WO(CH$_{3}$O)Cl$_{3}$ + CH$_{3}$OH → WO(CH$_{3}$O)$_{2}$Cl$_{2}$ + HCl (gas-phase protonolysis); PBE0-D3(BJ)//ωB97X-D3(BJ) (remark: the same calculation in ωB97M-V missed its lab check on activation energies); ΔH‡(298 K) relative to separated reactants on the singlet surface -12.3 kJ mol⁻¹
substitutional Si on the C site near the interface of SiO$_{2}$ on the polar faces of 4H-SiC, model 3, 3.0 Å into the 4H-SiC from interface 2, the C face, (000-1), of 4H-SiC against SiO2, at a site bonded to 4 Si; HSE06 (remark: one site in one model; one charge is only metastable; this method missed its lab check); E(+2/+1) − E$_{V}$ in terms of the 4H-SiC valence band edge -0.23 eV; E$_{C}$ − E(+2/+1) for 4H-SiC 3.36 eV; +2/+1 CTL referenced to the VBM of amorphous SiO$_{2}$ 2.45 eV; conduction band minimum of amorphous SiO$_{2}$ minus the (+2/+1) charge transition level 5.02 eV; E(0/-1) − E$_{V}$ in terms of the 4H-SiC valence band edge 3.28 eV; E$_{C}$ − E(0/-1) for 4H-SiC -0.14 eV
decomposition of adsorbed SiCl$_{2}$CH$_{2}$CHCH$_{2}$ to adsorbed CH$_{2}$CHCH$_{2}$ and adsorbed SiCl$_{2}$ on Co/Si-terminated CoSi$_{2}$(110); r2SCAN+rVV10//rev-vdW-DF2 (remark: not checked against measurements); reaction energy for separately adsorbed reactants and products 0.52 eV
transgranular (lattice) diffusion of Mg in fcc Cu; PBEsol (remark: the same calculation in r2SCAN missed its lab check); activation enthalpy of diffusion, including any defect formation enthalpy 1.88 eV
the aqueous cleavage of the Ge-Si bond of GeH2(OH)-SiH3 (a cluster model of SiGe) by HF with H3O⁺, 3 further explicit waters, etchant at 1 mol/L, its parts already together, direct path with no adduct; r2SCAN-D4/SMD//B3LYP-D4 (remark: this method missed its lab check; the change with temperature is unreliable; ωB97M-V's barriers for Ge and SiGe are far above those from measured etch rates); base-10 logarithm of the per-bond Eyring rate in s⁻¹ at 80 °C and a pre-associated etchant concentration of 1 mol L⁻¹ -12.3
bare (001) surface of monoclinic HfO$_{2}$, surface Hf atom (bonded to 6 O and H; 1.2 Å below the adsorbate-free surface's top heavy atom) beside reacted B2H6 (split into BH2 (on Hf and O) and BH4 (on Hf)), coverage 0.95 per nm²; r2SCAN ΔSCF on r2SCAN+rVV10 geometries (remark: its lab check passed, but had no case like this; the surface is metastable, as it has a lower form; other products may be lower; less sure for a transition metal in a compound); XPS chemical shift of Hf 4f7/2 from the substrate component 0.23 eV; initial-state contribution to the Hf 4f7/2 core-level shift relative to the substrate peak 0.11 eV; final-state relaxation term in BE(Hf 4f7/2) − BE(substrate Hf 4f7/2) 0.12 eV
Ar at the Σ9 (221)[1-10] symmetric tilt grain boundary in bcc Mo, one solute atom per 0.89 nm²; RPBE (remark: only its sign in r2SCAN was checked against measurements); Rice-Wang change in cleavage work per impurity atom (negative when embrittling), impurity at its minimum-energy site on either cleaved surface -5.81 eV
antimony telluride, Sb recoil, tetradymite structure, bonded to 6 Te, 140-atom cell at 0 K, at r2SCAN+rVV10's lattice, kicked along [-1 0.13 0.87 0.07], 18° from pointing at a bonded neighbour, on a line that passes 0.9 Å from the Te atom 2.8 Å ahead, one trajectory after a recoil of 32.6 eV; PBEsol on r2SCAN geometries (remark: not checked against measurements); total formation energy of the relaxed residual defects 2.86 eV
beta-silicon nitride (P6$_{3}$/m), H at an interstitial site paired with Ti at the Si position, net spin 1 μB at charge 0 and 0 μB at charge -1, in a metastable form at charge 0; r2SCAN (remark: this method missed its lab check); (0/-) thermodynamic transition level above the valence band edge 1.06 eV; (0/-) thermodynamic transition level below the conduction band edge 3.93 eV
Ge-H bond oxidation by H$_{2}$O$_{2}$ with HF in aqueous solution, GeH(SiH$_{3}$)$_{2}$-H cluster model of SiGe, 3 further explicit waters, etchant at 1 mol/L, its parts already together, one-step oxidation; LC-ωPBE-D3(BJ)/SMD//B3LYP-D4 (remark: this method missed its lab check); free energy of the pre-reaction complex with respect to the isolated reactants at 25 °C 24.8 kJ mol⁻¹; ΔG‡ (separated-reactant reference), Ge-O and H-O formation with Ge-H and O-O rupture and H transfer, 25 °C 167.3 kJ mol⁻¹; ΔG of the product complex vs. separated reactants (25 °C) -339.8 kJ mol⁻¹
atomic helium (one atom) on free-standing pristine ML 1H-MoTe$_{2}$; HSE06-D3(BJ) on r2SCAN+rVV10 geometries (remark: r2SCAN+rVV10 missed its lab check on the few such cases measured; partly strain, at r2SCAN+rVV10's lattice constant); relative energy of the membrane-crossing TS (free gas + sheet = 0) 3.74 eV; E$_{a}$ for membrane permeation (from the physisorbed state) 3.75 eV; overall translocation barrier relative to the in-pore binding site 0.74 eV
diamond(111), with one H on each top C atom, after replacing 1.1 H per nm² by Cl, removal of one surface atom as CCl(g), 0.88 nm² cell; r2SCAN+rVV10 (remark: not checked against measurements; an upper bound); removal energy at the easiest site found, with any ligands taken from the surface 10.00 eV
α-quartz SiO2(0001) with 9.7 F per nm², after adsorbing 5.6 HF per nm², removal of one surface atom as SiF4(g), 1.44 nm² cell; r2SCAN+rVV10 (remark: not checked against measurements; a rebuilt layer, which a real surface needn't reach; an upper bound); removal energy at the easiest site found, with any ligands taken from the surface 0.65 eV
Co (Fm-3m), free-standing 3 nm thick (111) film, 15 atomic layers, 300 K, current along [1-21]; RPBE on rescaled PBEsol geometries (remark: not checked against measurements); ballistic conductance per unit width at E − E$_{F}$ = -0.2 eV 44.8 G₀/nm; ballistic conductance per unit width at E − E$_{F}$ = -0.1 eV 45.7 G₀/nm; ballistic conductance per unit width at E − E$_{F}$ = +0.1 eV 49.9 G₀/nm; ballistic conductance per unit width at E − E$_{F}$ = +0.2 eV 53.3 G₀/nm
Ga-on-As substitution close to the HfO$_{2}$/GaAs(110) heterointerface, 3.1 Å into the GaAs from interface 1, the upper (110) face of GaAs against HfO2, at a site bonded to 4 Ga; r2SCAN (remark: one site in one model; the same calculation in HSE06 missed its lab check); 0/-2 trap level above the GaAs valence band edge 0.43 eV
reaction cyclo[C(CH2CH3)CH2CH2CHCH]* → EtCpH* + H* on Al-terminated NiAl(100), EtCpH: 1-ethylcyclopentadiene; harmonic transition-state theory on r2SCAN+rVV10//rev-vdW-DF2 (remark: the same calculation in rev-vdW-DF2 missed its lab check on barriers; the barrier may be too low, as DFT didn't follow the whole path); log10(k$_{1}$/s⁻¹), forward step, T = 200 °C 4.7; log10(k$_{1}$/s⁻¹), forward step, T = 300 °C 6.2; log10(k$_{1}$/s⁻¹), forward step, T = 400 °C 7.3; log10 of the reverse rate coefficient in s⁻¹ per surface site at 300 °C, for unit coverages of the reacting species 1.4
a-Ga-Zn-O (cation ratio Ga:Zn = 1:1), O atom (bonded to 1 Ga and 2 Zn; 2.78 Å from the defect) at an O vacancy holding two H (charge +2; as one H on metal and a hydroxyl; the missing O was bonded to 1 Ga and 2 Zn; nearest metals Ga at 1.7 Å, Zn at 2.1 Å, Zn at 2.1 Å, Zn at 2.9 Å and Zn at 3.8 Å); HSE06 on r2SCAN geometries (remark: such values missed their lab check; a learned potential made the glass); nuclear quadrupole coupling constant C_Q of ¹⁷O 5.48 MHz
tetragonal rutile tin dioxide, Sb at the Sn position paired with In at the Sn position, in its lowest form at each charge; DD-r2SCAN (remark: the supercell may bias an open shell's anisotropy; not checked against measurements); minimum eigenvalue of the elastic dipole tensor P(q = +1), electron chemical potential at the VBM (positive for a defect that expands the host) -2.7 eV; middle of the three eigenvalues of the elastic dipole P, charge state q = +1, Fermi level pinned at the VBM, P > 0 for expansion 4.3 eV; highest principal component of the elastic dipole tensor, P$_{max}$ (charge state +1, Fermi level at the valence band maximum, positive for expansion of the host) 8.4 eV
protolysis reaction NbBr5(g) + (CH3)2NNH2(g) → Nb(CH3N(CH3)NH)Br4(g) + HBr(g); r2SCAN-D4//ωB97X-D3(BJ) (remark: the same calculation in ωB97M-V missed its lab check on activation energies); ΔH‡(298 K) relative to separated reactants on the singlet surface -18.2 kJ mol⁻¹
Zr diffusion along the Σ7 (21-30)[0001] symmetric tilt grain boundary in hcp Ru; PBEsol (remark: the same calculation in r2SCAN missed its lab check; may depend on the cell's width); activation energy difference relative to bulk diffusion, along the easiest direction -0.90 eV; activation energy in the easiest direction minus the bulk value, plus the segregation energy -3.13 eV
intermediate in the gas-phase ligand-exchange reaction WH$_{2}$Cl$_{4}$ + BH$_{3}$ → WH$_{3}$Cl$_{3}$ + BH$_{2}$Cl, singlet, with both the old and the new bonds; ωB97X-D3(BJ); W–Cl distance (bond broken in the reaction) 2.49 Å; bond order (Mayer) of the W–Cl bond broken on going from reactants to products 0.47; B–H distance (bond broken in the reaction) 1.35 Å; bond order (Mayer) of the B–H bond broken on going from reactants to products 0.45; W–H separation for the bond created by the reaction 1.84 Å; Mayer bond order (MBO) of the W–H bond created during the reaction 0.46
Mo vacancies on Si-terminated MoSi$_{2}$(001) (C11b), ideal cut, lowest-energy termination; RPBE (remark: the same calculation in r2SCAN missed its lab check on pure metals' adatoms; a lower path may exist; this ideal face wouldn't be stable in equilibrium; may not be converged with the cell's size); sum of formation and migration energies for diffusion, stoichiometric composition at 300 °C 2.80 eV
SiHCl$_{2}$/Si-terminated NbSi$_{2}$(10$\bar{1}$2) with an Br precoverage of 6.5 nm⁻², 1.53 nm² cell; optB88-vdW//rev-vdW-DF2 (remark: the same calculation in rev-vdW-DF2 missed its lab check on clean surfaces; the surface itself rearranges); formation energy E$_{f}$ with respect to gaseous HCl, SiH$_{4}$ and H$_{2}$ -1.44 eV; change in adsorbate binding energy from the clean surface (positive = weakened, negative = strengthened) 1.06 eV
diamond-cubic germanium, N-vacancy complex, at the measured lattice, charge 0, spin 1/2, about Cs symmetry, nucleus: Ge with 4 Ge at 2.45 to 2.46 Å, 4.13 Å from the atom with the most spin; PBEsol on HSE06 geometries (remark: probably depends on the cell's size; sensitive to the k-mesh); integrated spin magnetization in the atom's Voronoi volume 0.030 electrons
the aqueous cleavage of the Ga-P bond of Ga(OH)2(H2O)-PH2 (a cluster model of GaP) by HF, no further explicit waters, etchant at 1 mol/L, a path on which the metal first binds the new group; ωB97M-V/C-PCM//B3LYP-D4 (remark: this method missed its lab check; in ωB97M-V/SMD it lies below a neighboring minimum, so is no barrier from that side; includes the metal's uptake of water; the metal may hold too few waters); G(TS3, Ga-P breaking) − ΣG(isolated reactants) at 25 °C -32.5 kJ mol⁻¹
gaseous FeF2(CO)4, name: tetracarbonyldifluoroiron; G0W0@ωB97X-D3(BJ)//ωB97X-D3(BJ) (remark: not checked against measurements; a ground state's spin is unsure); IE of occupied level 7, numbered from the top with degenerate levels merged 12.5 eV; IE of occupied level 8, numbered from the top with degenerate levels merged 12.9 eV; IE of occupied level 9, numbered from the top with degenerate levels merged 13.0 eV; IE of occupied level 10, numbered from the top with degenerate levels merged 16.0 eV; IE of occupied level 11, numbered from the top with degenerate levels merged 16.2 eV; IE of occupied level 12, numbered from the top with degenerate levels merged 17.5 eV
ZrO$_{2}$(001) (monoclinic, hydroxylated, bridging OH at 7.5 nm⁻²), C atom (in C2H3O2; bonded to 2 O and C) of reacted acetic acid (split into C2H3O2 (on Zr) and H (on O)), coverage 0.93 per nm²; r2SCAN+rVV10 (remark: other products may be lower); length of the shortest carbon–oxygen bond 1.25 Å; maximum C–O bond length 1.28 Å; d(C–C) 1.50 Å; perpendicular height above the outermost heavy atom of the adsorbate-free substrate 1.8 Å
quartz-type germanium dioxide, As at the Ge position; HSE06 (remark: the host's gap may be too narrow; this method missed its lab check); (+/-) thermodynamic transition level below the conduction band edge 1.21 eV
w-GaN(0001) capacitor with SrO-terminated SrNbO$_{3}$(001) electrodes under short-circuit boundary conditions, 8 cation planes thick, cubic perovskite SrNbO3 strained to fit the film, abrupt single-domain model; r2SCAN+rVV10 (remark: the same calculation in HSE06 missed its lab check; an electrode reconstructed; carriers spilled into the film in r2SCAN+rVV10, so barriers and fields reflect a pinned band edge, not the interface; in GaN, electron barriers came out too high and hole barriers too low); conduction-band offset from the electrode Fermi level (P away from the interface) 2.24 eV; n-type Schottky barrier with polarisation pointing towards the interface -0.54 eV; Φ$_{p}$ (P pointing away from the interface) 0.07 eV; p-type SBH (polarization into the interface) 2.85 eV
H_ad–Hf_Mo complex, free-standing 2H-phase MoTe$_{2}$ single layer; HSE06 (remark: the same atoms are lower as another defect; not checked against measurements); binding energy (neutral pair from neutral constituents, positive if bound) 1.13 eV
tungsten (Im$\bar{3}$m), ordered alloy with In substituting for 1 of 16 W atoms, neutral W15In cell of symmetry Pm-3m, in tension along [100], other stresses relaxed; r2SCAN; strain perpendicular to both the pulling direction and [010] at 1% axial extension -0.3 %; strain perpendicular to both the pulling direction and [010] at 2.5% axial extension -0.7 %; strain perpendicular to both the pulling direction and [010] at 5% axial extension -1.4 %; strain perpendicular to both the pulling direction and [010] at 7.5% axial extension -2.2 %; strain perpendicular to both the pulling direction and [010] at 10% axial extension -3.0 %; strain perpendicular to both the pulling direction and [010] at 12.5% axial extension -3.9 %
magnesium oxide (Fm$\bar{3}$m), Ti at the Mg position paired with B at the Mg position, charge -1, spin 1, about Cs symmetry, nucleus: B with 1 O at 1.35 Å, 1 Ti at 2.17 Å and 2 Mg at 2.51 Å, part of the defect, 2.17 Å from the atom with the most spin; HSE06 (remark: in a test radical the isotropic part was over 25% off the all-electron value); smallest-magnitude ¹¹B A-tensor principal component 82.0 MHz; ¹¹B principal hyperfine component A$_{2}$ (intermediate in magnitude) 92.0 MHz; principal ¹¹B hyperfine coupling constant with the largest absolute value 129 MHz; part of the ¹¹B hyperfine constant a$_{iso}$ due to core-electron spin polarization -10.8 MHz